DFT results

crystal & space group & system & theory & result \\
\hline
AlCl3 (aluminum chloride) & C2/m, #12 & -1% biaxial strain in the (001) plane & PBE+D3(BJ) & longest Cl bond length in the first coordination shell 2.323 Å; strain perpendicular to the (001) plane 0.265 % \\
HfZrCl8 & P-1 & -3.6% biaxial strain in the (100) plane & PBE+D3(BJ) & longest Cl bond length in the first coordination shell 2.663 Å; strain perpendicular to the (100) plane 4.657 % \\
orthorhombic calcium chloride & Pnnm & +2% (100) biaxial strain & PBEsol & longest Cl bond length in the first coordination shell 2.734 Å; strain perpendicular to the (100) plane -2.405 % \\